DFT results

We ran ωB97X-D3(BJ) on the reactant complex for gas-phase abstraction from MoF5 by CH3 to give MoF4 and CH3F (total spin 1) and found that its Mo-F bond length (bond that breaks during the reaction) is 1.81 Å, its MBO(Mo–F) for the bond broken during the reaction is 0.95, its r(C–F) for the bond made in the reaction is 2.82 Å and its MBO of the C–F bond that forms in the reaction is 0.00.
When the gas-phase protolysis MoF6 + HI → MoF5I + HF is calculated with ωB97X-D3(BJ), the distance between the Mo and F atoms of the reacting bond in the first reactant is 1.82 Å, the BO_Mayer(Mo–F) of the reacting bond in reactant 1 is 0.97, the Hirshfeld partial charge on the Mo atom of the first reactant is 1.15 e, the separation between the H and I atoms of the second reactant's reacting bond is 1.61 Å and the Mayer bond order of the second reactant's reacting hydrogen–iodine bond is 0.99.
We ran ωB97X-D3(BJ) on the gas-phase reaction MoCl5 + SiF(OSiH3)3 → MoCl4F + SiCl(OSiH3)3 (second reactant: a molecular model of a fluoride; surface modeled: silica) and found that its d(Mo–F) of the new bond in the first product is 1.80 Å, its MBO of the newly formed Mo–F bond in product 1 is 0.97, its Hirshfeld partial charge on the Mo atom of the first product is 0.75 e, its Si–Cl internuclear separation for the new bond in the second-listed product is 2.06 Å, its MBO(Si–Cl) for the new bond in the second product is 1.12 and its Hirshfeld partial charge on Si at the reaction center of the second product is 0.57 e.
We ran ωB97X-D3(BJ) on the reactant-complex minimum on the gas-phase potential energy surface for MoOF4 + cyclo[OSiH2OSiH2OSiH2] → MoO(OSiH2OSiH2OSiH2F)F3 (singlet; second reactant: a molecular model of a siloxane ring of three Si; surface modeled: silica) and found that its Mo-F bond length (bond that breaks during the reaction) is 1.85 Å, its MBO(Mo–F) for the bond broken during the reaction is 0.86, its Si-O bond length (bond that breaks during the reaction) is 1.68 Å, its MBO(Si–O) for the bond broken during the reaction is 0.90, its r(Mo–O) for the bond made in the reaction is 2.42 Å and its MBO of the Mo–O bond that forms in the reaction is 0.21.